Calculated properties

Q: What does DFT (r2SCAN) give for calcium diffusion via vacancies in TaB2 (tantalum diboride) (No. 191) (on the Ta sublattice, in a pair with one Ta vacancy)?
A: The Bader charge of Ca (in the lowest state) is 1.13 e, the magnetic moment of Ca (in the lowest state) is 0 μB, the relaxation volume (in the lowest state) is -0.1 Å³, the shortest Ca-B distance (in the lowest state) is 2.46 Å and the shortest Ca-Ta distance (in the lowest state) is 3.10 Å.

Task: estimate the HSE06-D3(BJ)//r²SCAN+rVV10 result for the etch step (*Si)GeCl3 + *Si-Cl → *Si-*Si + GeCl4(g), where the two that stay were already bonded before the step (GeCl4 leaving, with a neighbour's Cl; once the site has reacted with 2 HCl) on dimerized Si0.5Ge0.5(100)-(2×1) with all dimer atoms singly capped by chlorine (four-coordinate Ge site, Ge-Cl = 2.15/2.16/2.16 Å and Ge-Si = 2.45 Å in the initial state, 2.45 Å bond dissociates, 1.22 nm² periodic cell) (remark: r2SCAN+rVV10 missed its lab check on barriers; a higher saddle may lie on the way; includes the strain of a crowded layer; its electronic state is in doubt; may include the relief of strain in an etched pit; one random arrangement of the alloy; the saddle covers only part of the step).
Answer: reverse barrier (from the adsorbed products) 0.36 eV

Q: What does DFT (r2SCAN) give for InPd2 (No. 62) (remark: not checked against measurements)?
A: The Fermi surface area summed over both spins is 23.9 Å⁻², the mean Fermi velocity is 7.30 ×10⁵ m/s and the density of states at the Fermi level is 0.404 states/(eV atom).

Task: estimate the DFT (r2SCAN) result for an O atom (bonded to 3 In; 3.88 Å from the defect) at interstitial H (charge +1; as a hydroxyl; nearest metals In at 2.5 Å, In at 2.5 Å, In at 2.6 Å, In at 2.9 Å and Ga at 3.0 Å) in amorphous In-Ga-O with In:Ga = 2:1 (remark: such values missed their lab check; a learned potential made the glass).
Answer: quadrupole coupling C_Q of ¹⁷O 4.41 MHz and field-gradient asymmetry η 0.58

Q: What does r²SCAN on HSE06 geometries give for Tc on Hf's site in monoclinic HfO2 (P21/c) (charge -2, spin 1/2, about C1 symmetry, nucleus: O with 3 Hf at 2.08 to 2.23 Å and 1 Tc at 2.27 Å, 2.27 Å from the atom with the most spin)?
A: The quadrupole coupling eQVzz/h of ¹⁷O is -1.53 MHz and the net spin on the atom (in its Voronoi cell) is 0.013 electrons.

Q: What does HSE06 on r²SCAN geometries give for a Ga atom (bonded to 4 O at 1.86 to 1.89 Å) (the lower in coupling of 2 such) in amorphous In-Ga oxide (In:Ga = 1:1) (defect-free, quenched sample 5) (remark: such values missed their lab check; a learned potential made the glass; the sign means little, as η is near 1)?
A: The quadrupole coupling C_Q of ⁷¹Ga is -13.0 MHz.

Task: estimate the harmonic transition-state theory on optB88-vdW//rev-vdW-DF2 result for the reaction SiCl4* → SiCl3* + Cl* on Co/Si-terminated CoSi(100) precovered with 1.3 iPr-amd per nm² (1.56 nm² cell, iPr-amd: N,N'-diisopropylacetamidinate) (remark: the same calculation in rev-vdW-DF2 missed its lab check on clean surfaces' barriers; any barrier to entering the layer is left out; DFT didn't follow the whole path; may be too fast, as any rise to the separated fragments isn't counted).
Answer: log10 of the reaction probability per collision from the gas (300 °C, if the layer doesn't block it) -2.7

Task: estimate the DFT (LDA) result for α-In2Se3-type monolayer Ga2SSe2 (S-Ga-Se-Ga-Se, bottom to top) (reversed form, fourfold metal above, in the cell of the polar form with fourfold metal below) (remark: not checked against measurements).
Answer: electrostatic potential step (vacuum above minus below) 1.502 V

Task: estimate the r²SCAN + one-dimensional multiphonon theory with HSE06 coupling result for a nearest-neighbor Al_{Ga}–V_{Ga} pair in wurtzite gallium nitride (total magnetic moment 2 μB for q = -1 and 1 μB for q = -2) (remark: from an extrapolated curve; other routes probably dominate; such values missed their lab check badly, and real capture can be far faster).
Answer: direct multiphonon capture cross-section at 300 K (hole capture at charge -2) 9.1e-20 cm²

Task: estimate the optB88-vdW//rev-vdW-DF2 result for the reaction SiH4* + Cl* → SiH3* + HCl* on Si-terminated PtSi(011) (axes b < a < c) precovered with 6.3 Cl per nm² (cell cross-section 1.58 nm^2) (remark: the same calculation in rev-vdW-DF2 missed its lab check on clean surfaces' barriers; the surface itself rearranges; only an estimate, as no saddle converged).
Answer: reverse activation barrier from the separately adsorbed products 0.86 eV

Q: What does r²SCAN with HSE06 band edges give for Pt on Dy's site in Dy2O3 (Ia-3) (on the 24d site with 6 O neighbours at a mean 2.28 Å, with the pure elements as reservoirs) (remark: the guest's 4f shell is frozen; not checked against measurements)?
A: The formation energy with Fermi level in mid gap is 9.73 eV and the most stable charge with Fermi level in mid gap is -1 e.

Q: What does r²SCAN+rVV10 give for SnS2 (tin disulfide) (No. 164) (1T, shear along [-1100] on (0001), with the other stress components fully relaxed) (remark: the indices depend on the axes' setting, which may be turned 180° about c from the usual one)?
A: The strain normal to the plane (at 1.4% shear strain) is 0.0 %, the strain normal to the plane (at 3.5% shear strain) is 0.3 %, the strain normal to the plane (at 7% shear strain) is 1.3 %, the strain normal to the plane (at 8.8% shear strain) is 2.0 %, the strain normal to the plane (at 10.5% shear strain) is 2.8 % and the strain normal to the plane (at 12.2% shear strain) is 3.8 %.

Q: What does DFT-PBEsol give for the band of the rock of CH3 bonded to C (mixed with the Hf-N stretch of N bonded to two C and Hf; rock of CH2 bonded to C and N; the lower in wavenumber of 2 such; one mode per cell) at the reacting site after the step Si-H* + Hf(NEt2)4 → Si-Hf(NEt2)3* + HNEt2 on Si(100)-(2×1):H with one H bonded to each Si of every dimer (supercell cross-section 1.2 nm²) (remark: not checked against measurements; the product may have lower forms)?
A: The infrared intensity (per cell, field normal to the surface) is 0.0 km/mol.

Task: estimate the hybrid DFT (HSE06) result for B on O's site in cubic Sc2O3 (Ia-3) (with the pure elements as reservoirs) (remark: not checked against measurements).
Answer: formation energy with Fermi level at valence band top (charge +4) -6.21 eV, formation energy with Fermi level at valence band top (charge +3) -3.11 eV, formation energy with Fermi level at valence band top (charge +2) 0.84 eV, formation energy with Fermi level at valence band top (charge 0) 9.39 eV, formation energy with Fermi level at valence band top (charge -1) 13.67 eV and formation energy with Fermi level at valence band top (charge -3) 24.27 eV

Task: estimate the PBE0-D3(BJ) on r²SCAN+rVV10 geometries result for the reaction La-O + H2 → La-H + H-O of one molecule with one La-O bond in La2Si2O7 (amorphous) (attack on the La of one LaO7 unit, at a 2.36 Å bond selected for a low-lying TS and product, leaving O shared by 3 La at 109° and 110° to that bond) (remark: barely checked against measurements; a learned potential made the glass; probably about 0.2 eV too low, to judge by coupled cluster on molecules; the search is unsure in glasses with a metal; the attacked bond doesn't fully break).
Answer: transition-state energy (relative to the free gas and the empty glass) 0.33 eV

Q: What does r²SCAN + harmonic transition-state theory give for Si dangling-bond defect of the N_2O≡Si type near the interface of Si4O5N2 on Si(001) (1.9 Å into the amorphous Si4O5N2 from interface 1, total charge 0, reaction: Si-H + H2S → Si-SH + H2) (remark: one path at one site in one model; an end point may not be fully relaxed; only H's modes are counted; no tunnelling; not checked against measurements)?
A: The kinetic isotope effect on the forward rate, hydrogen over deuterium (at 125 °C) is 2.5 and the kinetic isotope effect on the forward rate, hydrogen over deuterium (at 400 °C) is 1.9.

Q: What does HSE06+D3(BJ) give for an O vacancy near the interface of amorphous Al2O3 on monolayer WSe2 (4.9 Å into the amorphous Al2O3 from interface 2, at a site bonded to 3 Al) (remark: one site in one model; not converged with the cell's size; a lower structure may be missing; this method missed its lab check)?
A: The transition level above valence band of monolayer WSe2 (+2/0) is 1.27 eV, the transition level below conduction band of monolayer WSe2 (+2/0) is 0.48 eV, the transition level above valence band of amorphous Al2O3 (+2/0) is 3.56 eV and the transition level below conduction band of amorphous Al2O3 (+2/0) is 1.88 eV.

Q: What does RPBE give for Ta self-diffusion along the Σ3 (111)[1-10] symmetric tilt grain boundary in bcc Ta (remark: the same calculation in r2SCAN missed its lab check)?
A: The formation energy of the Ta vacancy is 0.47 eV.

Task: estimate the r²SCAN+rVV10//rev-vdW-DF2 result for the reaction Ru(CH3C(O)CHC(CH2)O)* → Ru* + CH3C(O)CHC(CH2)O* on Al/Ru-terminated RuAl(110) (remark: this method puts whole depositions too far uphill; the slab's lower magnetic state isn't used).
Answer: reaction energy (each species adsorbed separately) 0.34 eV

Task: estimate the DD-PBE0 result for interstitial H in a non-crystalline In-Sn-Zn mixed oxide (In:Sn:Zn = 4:1:1 by moles of metal) (structure 3, 150 atoms per cell) (remark: a learned potential made the glass; not checked against measurements).
Answer: transition level below conduction band (+1/-1, between each charge's most stable site, counting only the hydride at -1) -1.12 eV and transition level below conduction band (+1/-1, between each charge's most stable site) -0.82 eV

Task: estimate the DFT (r2SCAN) result for an O atom (bonded to 1 Ga and 2 Zn; to 1 In, 1 Ga and 2 Zn without the defect; 2.88 Å from the defect) at an O vacancy (charge 0; the missing O was bonded to 1 In, 1 Ga and 2 Zn; nearest metals In at 1.5 Å, Zn at 1.8 Å, Ga at 2.0 Å, Zn at 2.5 Å and Ga at 3.6 Å) in a-In–Ga–Zn–O with cation ratio In:Ga:Zn = 1:3:2 (remark: such values missed their lab check; a learned potential made the glass; the sign means little, as η is near 1).
Answer: quadrupole coupling C_Q of ¹⁷O 2.85 MHz and field-gradient asymmetry η 0.98

Q: What does HISS give for an N vacancy near the interface of Si3N4 on the polar faces of Al0.25Ga0.75N (3.9 Å into the Al0.25Ga0.75N from interface 1, the metal face, (0001), of Al0.25Ga0.75N against Si3N4, total charge +1, reaction: the N vacancy + H2 → 2 H on its cations) (remark: one path at one site in one model; not checked against measurements)?
A: The forward barrier is 0.17 eV, the reverse barrier is 2.55 eV and the reaction energy (final less initial state) is -2.38 eV.

Q: What does DD-PBE0 give for one F atom replacing one O atom in amorphous In-Ga-Zn oxide (In:Ga:Zn atomic ratio 2:1:2) (on O site, pre-defect bond distances to Ga/In/In = 1.90/2.04/2.11 Å, EC − EF = 0, w.r.t. ½F2 and ½O2) (remark: a learned potential made the glass; not checked against measurements; one site in one model)?
A: The formation energy (charge +1) is -1.19 eV.

Task: estimate the DFT-PBEsol result for a B_{Si} center in ZrSi2 (zirconium disilicide) (No. 63) (4c Si position, closest atom Si at 2.60 Å) (remark: not checked against measurements).
Answer: formation energy relative to that of B's most stable site (extreme Si-rich limit, where a native defect costs no energy) 1.57 eV

Task: estimate the HSE06 on r²SCAN geometries result for BAs (F-43m) with Sn on 6.25% of the B sites (2.3×10²¹ cm⁻³) (periodic array of neutral dopants, at the undoped r2SCAN lattice, no spin-orbit coupling) (remark: not checked against measurements).
Answer: number of free electrons per dopant 1 and calculated band gap of the undoped host 1.820 eV

Task: estimate the optB88-vdW//rev-vdW-DF2 result for Ru(acac)2(CO)2* → Ru(CH3C(O)CHC(CH2)O)(acac)(CO)2* + H* on Ru(0001) with 5.7 NH nm⁻² preadsorbed (1.59 nm² cell, acac: acetylacetonate) (remark: the same calculation in rev-vdW-DF2 missed its lab check on clean surfaces' barriers; any barrier to entering the layer is left out).
Answer: energy of the transition state relative to the gas-phase reactant -2.03 eV

Task: estimate the result of a mean-field microkinetic model on optB88-vdW//rev-vdW-DF2 (worse than guessing on published processes) for thermal ALD of TiN on N/Ti-terminated TiN(100) from TiCpCl3, then (CH3)3CNH2 (doses: 10 Pa for 2 s then 100 Pa for 10 s, with 5 s purges) (remark: this model missed its lab check; the model lacks some of a nitride's states, so a lack of growth may be false; the model has no sink for the precursor's carbon, so any that stays limits growth; no growth of TiN; that may be false, as this functional puts deposition too far uphill).
Answer: net N growth per cycle (100 °C) 0.00 atoms/nm² and net Ti growth per cycle (100 °C) 0.00 atoms/nm²

Task: estimate the DFT (r2SCAN) result for F interstitial segregant at the (112)[1-10] symmetrical tilt grain boundary in C11b-type MoSi2 (most stable interstitial site that displaces no host atom, one solute atom per 0.82 nm²) (remark: not checked against measurements).
Answer: segregation energy from an interstitial site in bulk MoSi2 (negative if bound) -2.95 eV

Q: What does RPBE//rev-vdW-DF2 give for the CH3N(CH3)CH2CH2N(CH2)CH2* fragmentation step giving CH3N(CH3)CH2CH2NCH2* + CH2* on a CoSi2(110) slab with an Co/Si mixed termination (remark: not checked against measurements)?
A: The reaction energy (each species adsorbed separately) is -1.20 eV.

Task: estimate the HSE06 ΔSCF result for an O atom (bonded to 1 H at 0.98 Å and 2 In at 2.11 to 2.20 Å; bonded to the added H; 4.1 Å into the amorphous InGaZnO4 from the interface) at C on O's site with added H (charge +7; 2.8 Å into the amorphous InGaZnO4 from the interface) in a stack of amorphous Al2O3 on amorphous InGaZnO4 (remark: atoms' shifts narrowly missed their lab check; one small model of the interface; includes a wider rearrangement of the stack; an unsure alignment; atoms move off their sites).
Answer: core-level O 1s binding-energy shift (relative to the same atom without the defect) 2.72 eV

Q: What does DFT (r2SCAN) give for a N_{i} center in HfZrO4 (HZO) (No. 7) (total magnetic moment 0 μB for q = -1 and 1 μB for q = -2) (remark: one charge is never the lowest (negative U); such energies were too low in their lab check)?
A: The vertical photoionization energy (electron release from charge -2) is 3.82 eV.

Q: What does CCSD(T)//ωB97X-D3(BJ) give for the gas-phase dissociative electron attachment e⁻ + As(SMe)3 → As(SMe)2⁻ + SMe (remark: not checked against measurements)?
A: The thermochemical threshold energy at 0 K is 0.65 eV.